Computed values

Formula  Case  Theory  Remark  net GPC (Rh, 400 °C) [atoms/nm²]
thermal ALD of Rh on Rh(111) using Rh(EtCp)(COD) followed by H$_2$O  doses: 10 Pa for 2 s then 100 Pa for 10 s, with 5 s purges, cod: 1,5-cyclooctadiene  a mean-field microkinetic model on r²SCAN+rVV10//rev-vdW-DF2 (worse than guessing on published processes)  this model missed its lab check; the model has no sink for the precursor's carbon, so any that stays limits growth; the slab's lower magnetic state isn't used; self-limited growth  1.3